DFT results

According to DFT-PBEsol, Ce-doped polar orthorhombic HfO<sub>2</sub> (Pca2₁) with Ce on 3.12% of cation sites (no applied stress, one SQS realization with cell contents Hf<sub>31</sub>CeO<sub>64</sub>) has a mean static permittivity (at fixed strain) of 22.9, a static permittivity along the long axis a (at fixed strain) of 20.4, a static permittivity along b (at fixed strain) of 25.3 and a static permittivity along the polar axis c (at fixed strain) of 23.1. According to rev-vdW-DF2//r2SCAN+rVV10, the etch step (*O)2SiF2 + COF2(g) → (*O)SiF3 + *OCOF (COF2 breaking the Si-O back bond) on low-quartz SiO<sub>2</sub> (0001) surface covered with geminal silanols at 9.7 OH groups per nm² (in-plane cell area of 1.44 nm²) (remark: not checked against measurements; other bonds change too) has a reaction energy (from the separated reactants to the product, at the best site found) of 0.41 eV. At the HSE06 (partly with r2SCAN force constants) + T-matrix and Boltzmann transport level, a Sn dopant on a P site in c-BP (-1 charge state, 1 × 10²⁰ defects per cm³, at 300 K within the relaxation time approximation, excluding scattering by free carriers) (remark: the same calculation in r2SCAN missed its lab check on dopants that give free carriers) shows a phonon frequency (below which 50% of the heat is carried) of 5.9 THz and a phonon mean free path (below which 50% of the heat is carried) of 110 nm. At the DFT-r2SCAN level, fluorine substituting for oxygen in amorphous indium zinc oxide with In:Zn = 1:2 (remark: a learned potential made the glass; not checked against measurements; some sites trap no further electrons; some of its traps are shallow in r2SCAN, and may ionise in a larger cell) shows a standard deviation over sites of the transition level (+1/-1) of 0.38 eV. According to rev-vdW-DF2//r2SCAN+rVV10, the etch step HCl(g) → Cl (on 1 Hf) + H (on 1 O) (HCl splitting its H-Cl bond, starting over Hf and O) on hydroxylated monoclinic HfO<sub>2</sub>(-111) with 2.3×10¹⁴ terminal and 2.3×10¹⁴ bridging OH/cm² (cell area 1.31 nm²) (remark: not checked against measurements) has an adsorption energy before reaction (negative if bound) of -0.51 eV and a reaction energy (from the separated reactants to the product) of -1.46 eV. At the HSE06 on r2SCAN+rVV10 geometries level, Al-doped rutile TiO<sub>2</sub> with 1 Al replacing Ti and 1 interstitial H per 8 formula units (most stable configuration found, (110)-oriented film pseudomorphic on RuO<sub>2</sub>, P1 symmetry) (remark: not checked against measurements) shows a theoretical band gap of 3.75 eV. According to DFT-HSE06, a regular As-As bond with added H near the interface of Al2O3 on As-terminated In0.5Ga0.5As(001) (depth 1.2 Å in the In<sub>0.5</sub>Ga<sub>0.5</sub>As, upper As-terminated (001) face against Al<sub>2</sub>O<sub>3</sub>, interface 1) (remark: one site in one model; shallow levels aren't counted; includes a wider rearrangement of the stack) has a stable charge across the gap of In0.5Ga0.5As of 1 e. At the PBEsol on rescaled r2SCAN geometries level, an added hydrogen atom in amorphous Ni<sub>50</sub>Zr<sub>50</sub> (averaged over structural models, ZPE neglected) (remark: the same calculation in r2SCAN missed its lab check on diffusion barriers; for H in metallic glasses such barriers are mostly above the measured ones; a learned potential made the glass) shows an activation energy of permeation (per atom, from H2 gas) of -0.27 eV. At the rev-vdW-DF2 level, AlCl₃ adsorbate on the clean (111) surface of copper (molecular adsorption, coverage 1.14 nm⁻²) (remark: the same calculation in r2SCAN+rVV10 missed its lab check) shows an adsorption energy (against half a free Al2Cl6 molecule) of -0.66 eV. At the r2SCAN + a Boltzmann size-effect model level, cubic Li<sub>2</sub>MgIn (Fm-3m) ((001) single crystal, transport along [110], fully diffuse surface scattering (p = 0)) (remark: not checked against measurements; its bulk resistivity comes from a calculation that missed its lab check) shows a square-wire resistivity at 295 K (5 nm wide) of 33.2 μΩ cm, a square-wire resistivity at 295 K (10 nm wide) of 20.8 μΩ cm and a square-wire resistivity at 295 K (20 nm wide) of 14.5 μΩ cm. According to ωB97M(2)//PBE0-D3(BJ), the gas-phase reaction ZnH(NHtBu) → ZnH(NH2) + Me2C=CH2 (remark: not checked against measurements) has an activation enthalpy at 298 K (one step) of 277.7 kJ/mol. According to harmonic transition-state theory on r2SCAN+rVV10//rev-vdW-DF2, the decomposition step of surface-bound cyclic C(CCH<sub>2</sub>)CHCH(O)CHCH to cyclic C(CCH)CHCH(O)CHCH plus adsorbed H on Ru(10-11) (remark: the same calculation in rev-vdW-DF2 missed its lab check on barriers) has a log10 of the forward rate constant in s⁻¹ (200 °C) of 9.5, a log10 of the forward rate constant in s⁻¹ (300 °C) of 10.1, a log10 of the forward rate constant in s⁻¹ (400 °C) of 10.6 and a log10 of the backward rate constant in s⁻¹ (300 °C, per site at unit coverages) of 5.1.